Computed values

## single-layer WSi2N4 in contact with NbS2
r2SCAN+rVV10 results
work of adhesion W_adh for rigid separation: 0.342 J/m²
interlayer distance: 3.30 Å
contact work function: 6.28 eV
vacuum level shift on adding the 2D layer: -1.06 eV

## single-layer Sb2Te3 in contact with Mo(111)
r2SCAN+rVV10 results
remark: the sheet didn't stay whole
work of adhesion W_adh for rigid separation: 2.41 J/m²
interlayer distance: 1.77 Å
contact work function: 3.99 eV
vacuum level shift on adding the 2D layer: 0.164 eV

## monolayer MoSe2 on 1T-TaSe2
r2SCAN+rVV10 results
work of adhesion W_adh for rigid separation: 0.293 J/m²
interlayer distance: 3.45 Å
contact work function: 4.83 eV

## monolayer antimonene on Pt(110)
r2SCAN+rVV10 results
remark: the sheet didn't stay whole
work of adhesion W_adh for rigid separation: 3.77 J/m²
interlayer distance: 1.80 Å
contact work function: 5.44 eV
vacuum level shift on adding the 2D layer: -1.14 eV

## single-layer SnS2 in contact with Al(111)
r2SCAN+rVV10 results
remark: the sheet didn't stay whole
work of adhesion W_adh for rigid separation: 6.59 J/m²
interlayer distance: 1.64 Å
contact work function: 4.12 eV
vacuum level shift on adding the 2D layer: 1.87 eV

## single-layer SnO in contact with Sb(0001)
r2SCAN+rVV10 results
work of adhesion W_adh for rigid separation: 0.299 J/m²
interlayer distance: 2.99 Å
contact work function: 4.21 eV
vacuum level shift on adding the 2D layer: -0.251 eV

## single-layer WSSe (Se side down) in contact with VS2
r2SCAN+rVV10 results
work of adhesion W_adh for rigid separation: 0.350 J/m²
interlayer distance: 3.26 Å
contact work function: 5.69 eV
vacuum level shift on adding the 2D layer: 0.222 eV

## single-layer SnSe in contact with Ag(100)
r2SCAN+rVV10 results
work of adhesion W_adh for rigid separation: 0.891 J/m²
interlayer distance: 2.64 Å
contact work function: 4.28 eV
vacuum level shift on adding the 2D layer: -0.266 eV

## single-layer WSe2 in contact with Sc(10-10)
r2SCAN+rVV10 results
remark: the sheet didn't stay whole
work of adhesion W_adh for rigid separation: 2.35 J/m²
interlayer distance: 2.01 Å
contact work function: 3.68 eV
vacuum level shift on adding the 2D layer: 0.624 eV

## monolayer WSSe (S side down) on RuO2(110)
r2SCAN+rVV10 results
work of adhesion W_adh for rigid separation: 0.401 J/m²
interlayer distance: 2.37 Å
contact work function: 5.46 eV
vacuum level shift on adding the 2D layer: -0.750 eV

## single-layer SnSe in contact with TaS2
r2SCAN+rVV10 results
work of adhesion W_adh for rigid separation: 0.441 J/m²
interlayer distance: 3.06 Å
contact work function: 6.11 eV
vacuum level shift on adding the 2D layer: -1.20 eV

## single-layer ZrS2 in contact with IrO2(110)
r2SCAN+rVV10 results
work of adhesion W_adh for rigid separation: 0.389 J/m²
interlayer distance: 2.26 Å
contact work function: 6.04 eV
vacuum level shift on adding the 2D layer: -0.135 eV